The (010) surface of Zr3Se4 (space group Cmmm) was studied in r²SCAN (remark: perhaps lowered by a distortion), where its surface energy γ equals 0.47 J/m².

Within r²SCAN, an ordered In2Se0.5S2.5(111) slab (space group #59) is found to have a surface energy γ of 0.30 J/m².

Within r2SCAN+rVV10, the (10-12) surface of PF5 (space group P63/mmc) is found to have a surface energy γ of 0.14 J/m².

Within r2SCAN+rVV10, the (001) surface of In2SnS (space group I-42d) is found to have a surface energy γ of 0.60 J/m².